Computed values

According to r2SCAN meta-GGA, an O atom (bonded to 4 In; 3.18 Å from the defect) at an O vacancy holding one H (charge +1; as H on metal; the missing O was bonded to 3 In; nearest metals In at 1.9 Å, In at 2.0 Å, In at 2.1 Å, In at 3.6 Å and In at 3.7 Å) in amorphous In-Zn oxide (In:Zn = 5:1) (remark: such values missed their lab check; a learned potential made the glass; the sign means little, as η is near 1) has a ¹⁷O C_Q of 1.92 MHz and an electric field gradient asymmetry parameter of 0.97.

According to HSE06 on r²SCAN geometries, an O atom (bonded to 1 In and 4 Zn; 3.63 Å from the defect) at interstitial H (charge -1; as H on metal; nearest metals Zn at 1.6 Å, Zn at 1.9 Å, In at 2.2 Å, Zn at 3.0 Å and Zn at 3.1 Å) in non-crystalline In-Zn oxide of metal composition In:Zn = 1:3 (remark: such values missed their lab check; a learned potential made the glass; usually not the lowest form at this charge) has a ¹⁷O C_Q of 2.21 MHz.

At the HSE06 on r²SCAN geometries level, an O atom (bonded to 2 In and 1 Ga; to 2 In, 1 Ga and 1 Zn without the defect; 3.06 Å from the defect) at interstitial H (charge -1; as a hydroxyl; nearest metals Zn at 2.5 Å, Ga at 2.7 Å, Zn at 2.7 Å, In at 2.9 Å and In at 2.9 Å) in amorphous oxide with a metal composition of In:Ga:Zn = 2:1:3 (remark: such values missed their lab check; a learned potential made the glass; it may ionize in a larger cell; metals trap two of the electrons, and in HSE06 such forms are almost never as stable as charge +1; includes a lasting rearrangement of the glass) shows a ¹⁷O C_Q of 4.41 MHz.

According to r2SCAN meta-GGA, an O atom (bonded to 1 Ga and 3 Zn at 1.91 to 2.07 Å) in amorphous oxide with a metal composition of In:Ga:Zn = 1:1:2 (pristine, quenched model 8) (remark: such values missed their lab check; a learned potential made the glass; the sign means little, as η is near 1) has a ¹⁷O C_Q of -3.23 MHz and an electric field gradient asymmetry parameter of 0.97.

According to HSE06 on r²SCAN geometries, an O atom (bonded to 2 Ga and 1 Zn; 3.02 Å from the defect) at an O vacancy holding one H (charge +1; as H on metal; the missing O was bonded to 1 Ga and 2 Zn; nearest metals Ga at 1.7 Å, Zn at 1.9 Å, Zn at 2.1 Å, Ga at 3.2 Å and Zn at 3.2 Å) in non-crystalline Ga-Zn oxide of metal composition Ga:Zn = 1:5 (remark: such values missed their lab check; a learned potential made the glass) has a ¹⁷O C_Q of 4.62 MHz.

At the HSE06 on r²SCAN geometries level, an O atom (bonded to 4 In; 3.07 Å from the defect) at interstitial H (charge -1; as a hydroxyl; nearest metals In at 2.3 Å, In at 2.6 Å, In at 2.7 Å, In at 2.9 Å and In at 3.0 Å) in amorphous In2O3 (remark: such values missed their lab check; a learned potential made the glass; metals trap two of the electrons, and in HSE06 such forms are almost never as stable as charge +1; includes a lasting rearrangement of the glass) shows a ¹⁷O C_Q of 1.60 MHz.

At the HSE06 on r²SCAN geometries level, an O atom (bonded to 3 In and 1 Zn at 1.92 to 2.26 Å) in non-crystalline In-Zn oxide of metal composition In:Zn = 2:1 (pristine, quenched model 5) (remark: such values missed their lab check; a learned potential made the glass) shows a ¹⁷O C_Q of -1.81 MHz.

At the r2SCAN meta-GGA level, an O atom (bonded to 3 Ga at 1.85 to 1.95 Å) (the highest in coupling of 4 such) in amorphous form of Ga2O3 (pristine, quenched model 7) (remark: such values missed their lab check; a learned potential made the glass) shows a ¹⁷O C_Q of 5.86 MHz and an electric field gradient asymmetry parameter of 0.34.

According to HSE06 on r²SCAN geometries, an O atom (bonded to 2 Ga and 1 Zn; 3.58 Å from the defect) at an O vacancy (charge +2; the missing O was bonded to 3 Ga; nearest metals Ga at 2.2 Å, Ga at 2.4 Å, Ga at 2.5 Å, Ga at 2.5 Å and Ga at 2.8 Å) in non-crystalline Ga-Zn oxide of metal composition Ga:Zn = 5:1 (remark: such values missed their lab check; a learned potential made the glass; includes a lasting rearrangement of the glass) has a ¹⁷O C_Q of -4.58 MHz.

According to LAK on r²SCAN geometries, an O atom (bonded to 1 In and 2 Ga; 3.08 Å from the defect) at an O vacancy with one H 2.4 Å away (charge -1; as H on metal; the missing O was bonded to 3 In and 1 Ga; the metals nearest to the vacant site are Ga at 1.4 Å, In at 1.9 Å, In at 2.1 Å, In at 2.5 Å and Ga at 3.4 Å) in amorphous InGaZnO4 (remark: such values missed their lab check; a learned potential made the glass; it may ionize in a larger cell; metals trap two of the electrons, and in HSE06 such forms are almost never as stable as charge +1) has a ¹⁷O C_Q of 3.38 MHz.

According to r2SCAN meta-GGA, an O atom (bonded to 2 Ga and 1 Zn; to 2 Ga and 2 Zn without the defect; 3.46 Å from the defect) at an O vacancy with one H 3.9 Å away (charge -1; as H on metal; the missing O was bonded to 1 Ga and 3 Zn; the metals nearest to the vacant site are Zn at 1.5 Å, Zn at 1.6 Å, Zn at 1.8 Å, Zn at 2.0 Å and Zn at 3.3 Å) in non-crystalline Ga-Zn oxide of metal composition Ga:Zn = 1:2 (remark: such values missed their lab check; a learned potential made the glass; metals trap two of the electrons, and in HSE06 such forms are almost never as stable as charge +1) has a ¹⁷O C_Q of 4.71 MHz and an electric field gradient asymmetry parameter of 0.11.

At the HSE06 on r²SCAN geometries level, an O atom (bonded to 1 In and 3 Zn; 3.01 Å from the defect) at interstitial H (charge -1; as a hydroxyl; nearest metals Zn at 2.5 Å, In at 2.8 Å, Zn at 2.9 Å, Zn at 3.1 Å and In at 3.1 Å) in non-crystalline In-Zn oxide of metal composition In:Zn = 1:2 (remark: such values missed their lab check; a learned potential made the glass; it may ionize in a larger cell; metals trap two of the electrons, and in HSE06 such forms are almost never as stable as charge +1) shows a ¹⁷O C_Q of 3.04 MHz.